Calculated properties

Within r2SCAN (on a learned potential's structures, which DFT didn't relax again where its forces were small, with any size correction from that potential's own relaxations), Ca8In2O11 (C2/m, #12) (remark: here with no correction for the supercell's size) is found to have a copper interstitial migration energy along the most favorable pathway of 1.40 eV.

Ca5Mg4V6O24 (I4122) (ion: Cu, by: interstitial, directions: 1) was studied in r2SCAN+U+rVV10 (on a learned potential's structures, which DFT didn't relax again where its forces were small, with any size correction from that potential's own relaxations), where its copper interstitial migration energy along the most favorable pathway equals 3.37 eV.

Y2Ni2O7 (Fd-3m, #227) (ion: Cu, by: interstitial, directions: 1) was studied in r2SCAN (on a learned potential's structures, which DFT didn't relax again where its forces were small, with any size correction from that potential's own relaxations), where its copper interstitial migration energy along the most favorable pathway equals 2.89 eV.

Ba3Sc2Te2O12 (P4_2/mcm, #132) was studied in r2SCAN (on a learned potential's structures, which DFT didn't relax again where its forces were small, with any size correction from that potential's own relaxations) (remark: here with no correction for the supercell's size), where its copper interstitial migration energy along the most favorable pathway equals 0.44 eV.

Si9O17 (Immm, #71) (ion: Cu, by: interstitial, directions: 1) was studied in r2SCAN (on a learned potential's structures, which DFT didn't relax again where its forces were small, with any size correction from that potential's own relaxations), where its copper interstitial migration energy along the most favorable pathway equals 0.95 eV.

Within r2SCAN (on a learned potential's structures, which DFT didn't relax again where its forces were small, with any size correction from that potential's own relaxations), Ba3Ir2O9 (R-3c, #167) (ion: Cu, by: interstitial, directions: 1) (remark: here with no correction for the supercell's size) is found to have a copper interstitial migration energy along the most favorable pathway of 1.06 eV.

Within r2SCAN (on a learned potential's structures, which DFT didn't relax again where its forces were small, with any size correction from that potential's own relaxations), Ba3Rh2O9 (R-3c, #167) (ion: Cu, by: interstitial, directions: 1) (remark: here with no correction for the supercell's size) is found to have a copper interstitial migration energy along the most favorable pathway of 2.05 eV.

BaCa2O3 (P-3m1, #164) was studied in r2SCAN (on a learned potential's structures, which DFT didn't relax again where its forces were small, with any size correction from that potential's own relaxations), where its copper interstitial migration energy along the most favorable pathway equals 0.56 eV.

Mg3TeO6 (Ia-3) (ion: Cu, by: interstitial, directions: 1) was studied in r2SCAN (on a learned potential's structures, which DFT didn't relax again where its forces were small, with any size correction from that potential's own relaxations), where its copper interstitial migration energy along the most favorable pathway equals 0.92 eV.

Within r2SCAN (on a learned potential's structures, which DFT didn't relax again where its forces were small, with any size correction from that potential's own relaxations), Ca2Al2O5 (Ima2, #46) is found to have a copper interstitial migration energy along the most favorable pathway of 0.44 eV.